1. Hg5SeTe4 [Imm2]: PET-OMat-S (machine-learned potential) (remark: without LO-TO splitting) highest optical phonon frequency at Γ 146 cm⁻¹